{"compound": "the gas-phase dissociative ionization e⁻ + AgCl(PMe3) → AgCl + PMe3⁺ + 2 e⁻", "method": "B2GP-PLYP-D3(BJ)//ωB97X-D3(BJ)", "remark": "not checked against measurements", "0 K thermochemical limit for the reaction [eV]": 9.69}
{"compound": "the gas-phase dissociative electron attachment e⁻ + MoO2ClI → MoOClI + O⁻", "method": "PBE0-D3(BJ)//ωB97X-D3(BJ)", "remark": "not checked against measurements", "0 K thermochemical limit for the reaction [eV]": 4.46}
{"compound": "the gas-phase dissociative ionization e⁻ + MnOBr → MnBr + O⁺ + 2 e⁻", "method": "ωB97M-V//ωB97X-D3(BJ)", "remark": "not checked against measurements; unsure, as CCSD(T) disagrees; spin-contaminated", "0 K thermochemical limit for the reaction [eV]": 17.82}
{"compound": "dissociative ionization of gas-phase ZrCl(OH) by electron impact to give Zr(OH)⁺ + Cl + 2e⁻", "method": "r2SCAN-D4//ωB97X-D3(BJ)", "remark": "not checked against measurements; a ground state's spin is unsure", "0 K thermochemical limit for the reaction [eV]": 11.42}